Computed values

We ran r2SCAN on Zr2Ti2N3(100) surface [C2/m, no. 12] (terminated by half a plane of N, with Zr beneath) and found that its E_surf is 2.77 J/m2.